First-principles data

When AlB12C2 (R-3m) is calculated with DFT-LDA, the N(E) within ~0.4 eV of E_F is 0.135 states/eV per atom. We ran GGA-PBE on MgMn₆Ga₆ (No. 191) and found that its N(E) within ~0.4 eV of E_F is 1.029 states/eV per atom, its spin polarisation in the vicinity of the Fermi level is 32.13 % and its largest on-site spin moment is 1.295 μB.